Calculated properties

compound & space group & case & method & remark & result \\
\hline
ScZrSnC & P-6m2 & - & DFT (PBEsol) & without LO-TO splitting & highest optical phonon frequency at Γ 534 cm^-1 \\
La2ZnHg5Si2 & Amm2 & - & HSE06 hybrid DFT & - & cell volume per atom 22.7 Å3/atom \\
SiSn & Cm & at 6 GPa & DFT-LDA & - & density of states N(E) averaged over approximately EF ± 0.2 eV 0.055 states/eV per atom \\
monoclinic ordered Hf₀.₅Zr₀.₅O₂ & Pc, No. 7 & ε_biax = -0.5% in the (001) plane & HSE06+BSE & - & binding energy of the lowest Q = 0 exciton 0.564 eV; optical gap (lowest bright exciton) 5.324 eV; refractive index n at 589 nm with electron-hole interaction 2.300 \\